Q: What does r²SCAN give for YPdGe₃ (Cmmm, orthorhombic)?
A: The mean Bader basin volume (Y) is 16.3 Å³, the mean Bader basin volume (Pd) is 20.3 Å³ and the mean Bader basin volume (Ge) is 20.4 Å³.